Calculated properties

- amorphous oxide of Ga and Zn in the atomic ratio 1:5, O atom (bonded to 4 Zn; 2.24 Å from the defect) at an O vacancy holding two H (charge +2; as one H on metal and a hydroxyl; the missing O was bonded to 1 Ga and 3 Zn; nearest metals Ga at 1.7 Å, Zn at 2.1 Å, Zn at 2.1 Å, Zn at 2.3 Å and Zn at 3.4 Å): HSE06 on r²SCAN geometries (remark: such values missed their lab check; a learned potential made the glass; the sign means little, as η is near 1) C_Q (e²qQ/h) of ¹⁷O 2.33 MHz
- an O vacancy holding one H in amorphous In-Al-Zn oxide (In:Al:Zn = 3:1:2), 12 sampled sites that can trap electrons, Fermi level at the conduction band minimum: HISS (remark: a learned potential made the glass; not checked against measurements) fraction of sites for which q = +1 is the stable charge state 100 %
- the reaction Al(CH3)3* → Al(CH3)2* + CH3* on Al/Rh-terminated RhAl(110) precovered with 11.9 F per nm², 1.01 nm² cell: RPBE//rev-vdW-DF2 (remark: the layer has a lower arrangement that the search missed; the saddle has no imaginary mode on a rigid slab; the surface itself rearranges; counts from the reactant's rearranged layer; may include a further rebuilding of the surface) apparent activation energy relative to the gas-phase reactant -0.25 eV
- HCOOH* → COOH* + H* on Ru(0001) with 3.1 nm⁻² of preadsorbed N,N'-dimethylacetamidinate, 1.59 nm² cell, Me-amd: N,N'-dimethylacetamidinate: RPBE//rev-vdW-DF2 (remark: it binds differently on the clean surface; the clean surface's cell may differ in width) coverage-induced shift of the transition-state energy from its clean-surface value, both relative to the gas phase 1.01 eV
- β-gallium oxide (space group C2/m), Li–S defect pair (Li_Ga–S_O), in its lowest form at each charge: DD-r²SCAN (remark: not checked against measurements) lowest eigenvalue of the elastic dipole tensor in charge state 0 (positive for lattice expansion) 0.6 eV, intermediate eigenvalue of the elastic dipole tensor in charge state 0 (positive for lattice expansion) 11.8 eV, highest principal component of the elastic dipole tensor, P_max (charge state 0, positive for expansion of the host) 14.3 eV
- SiH3Cl* → SiH3* + Cl* step on Si-terminated CoSi2(111) at a 1,4-diisopropyl-1,4-diazabutadiene (iPr-dad) precoverage of 0.7 nm⁻², 1.49 nm² cell, iPr-dad: 1,4-diisopropyl-1,4-diazabutadiene: harmonic transition-state theory on optB88-vdW//rev-vdW-DF2 (remark: the same calculation in rev-vdW-DF2 missed its lab check on clean surfaces' barriers) log10 k_fwd (s⁻¹) at 200 °C 2.2, log10 k_fwd (s⁻¹) at 300 °C 3.8, log10 k_fwd (s⁻¹) at 400 °C 5.0, log10 kb (s⁻¹ per site, unit coverages) at 300 °C -1.8, log10(sr) at 300 °C, with sr the reactive sticking coefficient without blocking by the layer -7.2
- adatom-reconstructed clean Ge(111)-2×2, reaction GeH3CH3(g) → GeH2CH3* + H* (dissociative adsorption; GeH2CH3 goes to the Ge rest atom and H to the Ge adatom) at an adatom and the nearest rest atom (bare Ge and bare Ge), 1.66 nm² cell: HSE06-D3(BJ)//r²SCAN+rVV10 (remark: r2SCAN+rVV10 missed its lab check on barriers; a lower path may exist) Ea from the adsorbed state 0.77 eV, ΔE‡ measured from the infinitely separated reactants 0.33 eV, reverse barrier 1.66 eV, overall kinetic barrier (largest cumulative energy climb between any state and a later one) 0.77 eV
- amorphous oxide of Ga and Zn in the atomic ratio 5:1, O atom (of those within 4 Å) whose 1s level changes most at an O vacancy holding one H (charge -1; with two electrons trapped on metals): HSE06 ΔSCF on r²SCAN geometries (remark: not checked against measurements; a learned potential made the glass; some sites include a lasting rearrangement of the glass) 1σ scatter in ΔEB(O 1s) over 27 sites 0.49 eV
- a 4-atom W cluster on bare hexagonal La2O3(0001), unreacted with the surface: rev-vdW-DF2 (remark: the same calculation in r2SCAN+rVV10 missed its lab check) flat-lying to heaped or upright conversion energy 0.70 eV
- the aqueous cleavage of the Zr-O bond of Zr(OH)3-OZr(OH)3 (a cluster model of ZrO2) by OH⁻, 2 further explicit waters, etchant at 1 mol/L, hydrolysis: LC-ωPBE-D3(BJ)/SMD//B3LYP-D4 (remark: this method missed its lab check; the metal has fewer neighbors than in many solids, so may react far more easily than its film; the metal may hold too few waters; ωB97M-V's barriers on metals are below measured ones; forms with a further bridge, which can be much lower, were left out) overall free-energy barrier ΔG‡ (25 °C, largest climb from the reactants or any earlier minimum) 47.4 kJ/mol, decadic logarithm of the Eyring–Polanyi rate per bond in s⁻¹ at 25 °C with etchant at 1 mol dm⁻³ 4.5
- magnesium oxide, N–Na defect pair (N_O–Na_Mg), charge 0, spin 1, about C2v symmetry, nucleus: Na with 5 O at 2.15 to 2.22 Å and 1 N at 2.24 Å, part of the defect, 2.24 Å from the atom with the most spin: PBEsol on HSE06 geometries (remark: the isotropic part lacks core polarization) isotropic ²³Na HFCC 0.22 MHz, anisotropic ²³Na hyperfine constant b (A∥ = a + 2b) 4.14 MHz
- vacuum-separated Hf0.5Zr0.5O2 (-111) slab containing 6 cation layers and constructed from the monoclinic structure (space group P21/c), Hf and Zr in alternate planes, bare, doped with 1 Y for Hf and 1 interstitial H per 44 Å² cell, dopants in the second cation layer: r²SCAN+rVV10 (remark: this method missed its lab check) segregation energy relative to the middle of the film (negative = favorable) 0.011 eV per Y
- bare W(110) slab, C atom (bonded to 2 H, C and Al, and to W of the surface; C-C 1.52 Å, C-Al 2.16 Å, C-surface W 2.44 Å) of intact adsorbed AlEt3, coverage 0.88 per nm²: PBEsol ΔSCF on r²SCAN+rVV10 geometries (remark: not checked against measurements; at best metastable, as a reacted form is lower) core-level C 1s binding-energy shift (relative to C bonded to 2 H, C and Al in gaseous AlEt3, after adding the adsorbate-free surface's work function) -0.27 eV
- clean α-Al2O3(0001), Si atom (in C6H16NSi; bonded to 2 H and N, and to 2 O of the surface) of the adsorbed product of the step SiH3* → SiH2* + H* (earlier: SiH3(NiPr2) dissociates at its bond to NiPr2), coverage 0.73 per nm²: PBEsol ΔSCF on r²SCAN+rVV10 geometries (remark: not checked against measurements; the product may have lower forms) ΔEB(Si 2p3/2) relative to gaseous SiH3(NiPr2) (reference Si bound to 3 H and N) -0.30 eV
- 2H-WS2 (P63/mmc) with Ge on 2.08% of the S sites (7.7×10²⁰ cm⁻³), bulk layered crystal, periodic array of neutral dopants, at the undoped r2SCAN+rVV10 lattice, site symmetry 3m, no spin-orbit coupling: r²SCAN on r²SCAN+rVV10 geometries (remark: not checked against measurements; another form is close in energy, and other methods may prefer it; its carriers are neither clearly free nor bound) dopant-induced VB edge shift (host-core reference) 0.066 eV, unfolded weight at the valence band edge Ev 93 %, Ge contribution to the valence band maximum 3.1 %, valence band edge spin splitting (minority minus majority) 0.058 eV, host-core-aligned shift of the conduction band minimum (CBM) with doping 0.013 eV, unfolded spectral weight of the conduction band minimum 98 %
- bare iridium (111) substrate, band of the Ir-C stretch of CH3 bonded to Ir (one mode per cell) at the reacting site before the step Me* + H* → CH4 (earlier: CH4 dissociates at a bond to H), 1.0 nm² cell: rev-vdW-DF2 (remark: such values missed their lab check in r2SCAN+rVV10) harm. freq. 490 cm^-1
- monoclinic HfO2 (space group P21/c), Nb on Hf's site next to Si on Hf's site, charge -2, spin 1/2, about C1 symmetry, nucleus: Nb with 7 O at 2.09 to 2.30 Å, part of the defect and with the most spin: hybrid DFT (HSE06) (remark: transition-metal guests' couplings missed their lab check; may be spin-contaminated; the orbital term is left out, and may be large) anisotropic hyperfine constant b of ⁹³Nb (A∥ = a + 2b) 56.1 MHz
- near-interface As vacancy in Al2O3/In0.5Ga0.5As(110), 0.6 Å into the In0.5Ga0.5As from interface 1, the upper (110) face of In0.5Ga0.5As against Al2O3, at a site bonded to 1 Al + 2 Ga + 1 In: hybrid DFT (HSE06) (remark: one site in one model; one charge is only metastable; this method missed its lab check; includes rebonding) vertical CTL from q = +1 to q = 0 with respect to the In0.5Ga0.5As VBM 1.19 eV, E_rel (q: +1 → 0, after the vertical transition) 0.65 eV, vertical CTL from q = 0 to q = +1 with respect to the In0.5Ga0.5As VBM -0.06 eV, E_rel (q: 0 → +1, after the vertical transition) 0.59 eV, ΔQ (+1/0) 11.3 amu^½ Å
- adsorbate-free Ni(111) surface, ordered monolayer of the phosphonic acid C10H6F17O3P (R-PO(OH)2 → RPO3H* + ½ H2, R = 1H,1H,2H,2H-perfluorodecyl), 2.4 molecules per nm², 1 per cell: rev-vdW-DF2 (remark: this kind of calculation missed its lab check; such changes were mostly too negative) coating-induced work function change 0.18 eV
- ordered Hf0.5Zr0.5O2 (space group Pc), Al–C defect pair (Al_Hf–C_O), polar orthorhombic phase, Hf and Zr in alternate (001) planes, charge 0, spin 1/2, on the O site with 2 Hf and 1 Zr at a mean 2.11 Å, about C1 symmetry, nucleus: Al with 3 O at 1.77 to 1.85 Å and 1 C at 1.93 Å, part of the defect, 1.93 Å from the atom with the most spin: PBEsol on HSE06 geometries ²⁷Al quadrupolar coupling constant -18.3 MHz, site spin magnetisation (Voronoi-cell integration) 0.013 electrons
- gallium arsenide, Ga–Si defect pair (Ga_As–Si_As), charge -1, atom: As with 4 Ga at 2.42 to 2.46 Å, 4.0 Å from the defect: PBEsol ΔSCF on r²SCAN geometries (remark: such values missed their lab check; one k-point can split like atoms by about 0.3 eV) As 3d binding energy shift with respect to the pristine bulk -0.38 eV
- gas-phase formation of Si(OH)4 and CH4 from Si(CH3)(OH)3 and H2O by protonolysis: ωB97M-V//ωB97X-D3(BJ) enthalpy of reaction at 298 K -112.6 kJ/mol, ΔGr at 1 bar and 100 °C -101.3 kJ/mol, ΔGr at 1 bar and 200 °C -98.4 kJ/mol, ΔGr at 1 bar and 300 °C -95.4 kJ/mol, ΔGr at 1 bar and 400 °C -92.4 kJ/mol
- zinc-blende InP (space group F-43m), C on P's site next to interstitial H, in its lowest form at each charge: hybrid DFT (HSE06) lowest eigenvalue of the elastic dipole tensor in charge state 0 (positive for lattice expansion) -4.8 eV, intermediate eigenvalue of the elastic dipole tensor in charge state 0 (positive for lattice expansion) -4.8 eV, highest principal component of the elastic dipole tensor, P_max (charge state 0, positive for expansion of the host) 0.3 eV
- zb-ZnS(110) with 1 ML H2S (one per top Zn), a third of the H2S dissociated to SH + H, etch step *Zn + *SH + HF(g) + H2O(g) → *Zn-F + H2O(g) + H2S(g) (HF turning SH into H2S, with H2O as the proton's relay), 1.22 nm² cell: r²SCAN+rVV10 (remark: the reference surface relaxed to a lower form) r(Zn-F) at the TS, bond formed 2.16 Å, r(O-H) at the TS, bond formed 1.06 Å, r(S-H) at the TS, bond formed 1.44 Å, fluorine-hydrogen distance in the transition-state geometry, for the bond that breaks 1.33 Å, oxygen-hydrogen distance in the transition-state geometry, for the bond that breaks 1.52 Å, sulfur-zinc distance in the transition-state geometry, for the bond that breaks 2.40 Å
- HfO2 (polar orthorhombic Pca2₁) doped with Sr on 6.25% of the cation sublattice and charge-balanced by vacancies on 3.12% of O sites, (111) film at -2% biaxial strain, one quasi-random Hf30Sr2O62 cell, uniform polarization reversal with oxygen crossing the cation planes, through Pbcm: DFT (LDA) (remark: not checked against measurements) barrier height for polarization switching 128.7 meV per formula unit, energy of the switched state relative to the initial state, with the dopant sites unchanged -0.9 meV per formula unit, spontaneous polarisation along c, taken as half the switched charge 63.0 μC/cm2
- wurtzite ZnO(0001) capacitor with Ti(0001) electrodes under short-circuit boundary conditions, 8 cation planes thick, hcp Ti strained to fit the film, single domain: r²SCAN+rVV10 (remark: this method missed its lab check; an electrode reconstructed; an interface reacted; carriers spilled into the film in r2SCAN+rVV10, so barriers and fields reflect a pinned band edge, not the interface; includes any change in the interface's bonding) n-type Schottky barrier for P away from the electrode relative to P toward it -0.69 eV, effective screening length of the electrodes -0.034 Å
- the reaction (CH3)3CNH2* → (CH3)3CNH* + H* on Mo(110) precovered with 3.6 PF3 per nm², 1.12 nm² cell: rev-vdW-DF2 dTS(N-H), breaking bond 1.37 Å, magnitude of the TS imaginary frequency with the slab atoms held fixed 1302 cm^-1, net QTAIM charge on the adsorbate in the transition state -0.21 e, E_ZPE(TS) − E_ZPE(IS) -0.19 eV
- gas-phase silylation Ir(acac)3 + SiH4 → Ir(SiH3)(acac)2 + Hacac, Hacac: acetylacetone (enol), acac: acetylacetonate: r²SCAN-D4//ωB97X-D3(BJ) (remark: not checked against measurements; part of the path wasn't followed, so the barrier may be higher) activation enthalpy at 298 K relative to the separated reactants on the singlet surface 65.3 kJ/mol
- hafnium silicate (space group I41/amd), interstitial Pd: DD-RSH-CAM (remark: a lower state may be missing; less sure for a partly filled d or f shell; the carriers may be the host's own; a charge may not be stable; this method missed its lab check) ε(4−/2−) − Ev 8.12 eV, Ec − ε(4−/2−) 0.78 eV
- an O vacancy with added N near the interface of amorphous ZrO2 on amorphous SiO2, 1.2 Å into the amorphous ZrO2 from interface 1: TASK (remark: one site in one model; shallow levels aren't counted; the defect moves or rebonds away from this site; includes a wider rearrangement of the stack; a more oxidized form may be more stable) equilibrium trap charge state with EF at Ev of a-ZrO2 5 e, stable charge state at the CBM of amorphous ZrO2 -1 e
- orthorhombic YF3 (space group Pnma), Si on F's site, on the 4c site with 3 Y + 8 F neighbours at a mean 2.63 Å: DD-RSH-CAM (remark: this charge state isn't settled) d_min(Si–F), q = 0 1.85 Å, off-center displacement of Si (charge state 0) 0.65 Å, d_min(Si–Y), q = -1 2.60 Å, off-center displacement of Si (charge state -1) 0.29 Å, d_min(Si–Y), q = -2 2.67 Å, off-center displacement of Si (charge state -2) 1.10 Å
- gaseous Ge(O)Me2, name: dimethyloxogermanium: binary-encounter-Bethe (BEB) theory on G0W0 levels//ωB97X-D3(BJ) (remark: not checked against measurements) total ionisation cross section σ_ion for 70 eV electrons 11.5 Å², total ionisation cross section σ_ion for 100 eV electrons 11.2 Å², total ionisation cross section σ_ion for 200 eV electrons 8.84 Å², total ionisation cross section σ_ion for 500 eV electrons 5.17 Å², total ionisation cross section σ_ion for 1000 eV electrons 3.13 Å²